Simulation summary

* La2FeSi in R3m, rhombohedral: r2SCAN+rVV10 ρλ product along the least favorable axis 105 ×10⁻¹⁶ Ω m²
* CaAgSn2S4 in P2/m: DFT-r2SCAN ρλ product along the least favorable axis 45.1 ×10⁻¹⁶ Ω m²
* La4Pd3Sb8 in P-4m2, tetragonal: r2SCAN+rVV10 ρλ product along the least favorable axis 181 ×10⁻¹⁶ Ω m²
* LaZnSi in Pmmm, orthorhombic: DFT-r2SCAN ρλ product along the least favorable axis 22.7 ×10⁻¹⁶ Ω m², spin polarization P of the electric current 11 %
* WCrRuPt in Pmmm, orthorhombic: DFT-r2SCAN ρλ product along the least favorable axis 14.8 ×10⁻¹⁶ Ω m²
* ScZrPd2Zn2 in P-3m1, trigonal: DFT-r2SCAN ρλ product along the least favorable axis 14.1 ×10⁻¹⁶ Ω m²
* ScNb in P21/m: DFT-r2SCAN ρλ product along the least favorable axis 30.6 ×10⁻¹⁶ Ω m²
* Ca2PdSn8 in P4/mmm, tetragonal: DFT-r2SCAN ρλ product along the least favorable axis 20.2 ×10⁻¹⁶ Ω m²
* NbRuRhGa in I-4m2, tetragonal: DFT-r2SCAN ρλ product along the least favorable axis 97.2 ×10⁻¹⁶ Ω m²
* HfZr2Pd4As4 in Pm: DFT-r2SCAN ρλ product along the least favorable axis 261 ×10⁻¹⁶ Ω m²
* BaPtAg2 in R3m, rhombohedral: DFT-r2SCAN ρλ product along the least favorable axis 40.5 ×10⁻¹⁶ Ω m²
* Zr2Cu in I4/mmm: DFT-r2SCAN ρλ product along the least favorable axis 22.2 ×10⁻¹⁶ Ω m²
* V11Pt in Immm: DFT-r2SCAN ρλ product along the least favorable axis 9.07 ×10⁻¹⁶ Ω m²
* SrAg2Au3 in Cmcm, orthorhombic: DFT-r2SCAN ρλ product along the least favorable axis 27.5 ×10⁻¹⁶ Ω m²
* Sc3Rh2Ga4 in C2/m, monoclinic: DFT-r2SCAN ρλ product along the least favorable axis 18.0 ×10⁻¹⁶ Ω m²
* La2NbRh3As4 in P-4m2: DFT-r2SCAN ρλ product along the least favorable axis 104 ×10⁻¹⁶ Ω m², spin polarization P of the electric current 3 %
* CaMnFeC2 in I-4m2, tetragonal: DFT-r2SCAN ρλ product along the least favorable axis 28.6 ×10⁻¹⁶ Ω m², spin polarization P of the electric current 10 %
* LaAlSi in P-6m2, hexagonal: DFT-r2SCAN ρλ product along the least favorable axis 49.5 ×10⁻¹⁶ Ω m²
* ZnAm6Si2S14 in P3, trigonal: DFT-r2SCAN ρλ product along the least favorable axis 548 ×10⁻¹⁶ Ω m², spin polarization P of the electric current 100 %
* Ca2N2Br in C2/c, monoclinic: DFT-r2SCAN ρλ product along the least favorable axis 789 ×10⁻¹⁶ Ω m²
* Ca2Pd4AuSn3 in P-4m2, tetragonal: DFT-r2SCAN ρλ product along the least favorable axis 30.0 ×10⁻¹⁶ Ω m²
* Ba4Ag3Ga in Pmm2, orthorhombic: DFT-r2SCAN ρλ product along the least favorable axis 91.5 ×10⁻¹⁶ Ω m²
* NbIr in P2_1/m, monoclinic: DFT-r2SCAN ρλ product along the least favorable axis 18.3 ×10⁻¹⁶ Ω m²
* Ti5BSb3 in P6_3/mcm, hexagonal: DFT-r2SCAN ρλ product along the least favorable axis 34.5 ×10⁻¹⁶ Ω m²
* MnU2N3 in Immm, orthorhombic: DFT-r2SCAN ρλ product along the least favorable axis 34.0 ×10⁻¹⁶ Ω m², spin polarization P of the electric current -3 %
* LaSn2 in Cmmm, orthorhombic: DFT-r2SCAN ρλ product along the least favorable axis 29.3 ×10⁻¹⁶ Ω m²
* Zr3NbTe8 in R-3m, rhombohedral: r2SCAN+rVV10 ρλ product along the least favorable axis 232 ×10⁻¹⁶ Ω m²
* YFeNiSi2 in I-4m2: DFT-r2SCAN ρλ product along the least favorable axis 18.3 ×10⁻¹⁶ Ω m²
* Zn4In2Ga5 in P-1, triclinic: DFT-r2SCAN ρλ product along the least favorable axis 14.9 ×10⁻¹⁶ Ω m²
* Zr7P4 in C2/m, monoclinic: DFT-r2SCAN ρλ product along the least favorable axis 42.7 ×10⁻¹⁶ Ω m²
* La2TaS6 in P2_1/c, monoclinic: DFT-r2SCAN ρλ product along the least favorable axis 92.2 ×10⁻¹⁶ Ω m²
* CaNi4Cu in P-6m2, hexagonal: DFT-r2SCAN ρλ product along the least favorable axis 14.1 ×10⁻¹⁶ Ω m², spin polarization P of the electric current 31 %